gallium nitride GaN, cobalt-on-gallium substitution, charge 0, spin 2, about Cs symmetry, nucleus: Ga with 4 N at 1.94 to 1.96 Å, 3.18 Å from the atom with the most spin, mean of 2 alike
functional: DD-PBE0 on HSE06 geometries
remark: the isotropic part lacks core polarization
isotropic hf interaction constant a of ⁶⁹Ga: -0.83 MHz
b(⁶⁹Ga) (axial hf term, A∥ = a + 2b): 0.99 MHz